[PET-OMat-S (machine-learned potential)] Y6PSb5 [C2/m, No. 12]: E_form = -1.2 eV/atom
[LDA] ScAgTe2 [P-42_1m, No. 113], (0 0 1) face, 4.6 Å slab: CBM depth below vacuum = 4.3 eV